Calculated properties

compound; space group; theory; result
lithium zirconium nitride (Li2ZrN2); P-3m1; HSE06; "computed smallest direct gap 3.54 eV; computed E_g (with SOC) 2.75 eV"
CuMo2O7; P-1; r2SCAN+U; mean atomic volume 14.1 A^3/atom
Nb29N50; Amm2; r²SCAN; mean atomic volume 13.1 A^3/atom
barium hydride iodide (BaHI); P4/nmm; r2SCAN+rVV10; enthalpy of formation -1.47 eV atom⁻¹
(As4SeS2)(As4S3)2; P-1; r2SCAN+rVV10; mean atomic volume 26.9 A^3/atom
Zr3Pt2N2; R-3m; r²SCAN; enthalpy of formation -1.32 eV atom⁻¹
Ti2W3N6; P63/mcm; r²SCAN; "shear modulus of elasticity 181 GPa; modulus of elasticity 449 GPa"
NbZnGaAl; Pmmm; r²SCAN; enthalpy of formation -0.29 eV atom⁻¹
PoO(TeO3); C2/c; HSE06; computed smallest direct gap 3.75 eV
Nb6C3N2; C2/m; r²SCAN; "volumetric mass density 7.84 g/cm³; atomisation energy per atom 7.33 eV atom⁻¹; electronic density of states at the Fermi level N(E_F) 0.378 per eV per atom"
Mo19FeSi40; C222; r²SCAN; "shear modulus of elasticity 168 GPa; modulus of elasticity 400 GPa"
bismuth oxide (Bi2O3); P23; r²SCAN; energy relative to competing phases 49 meV/atom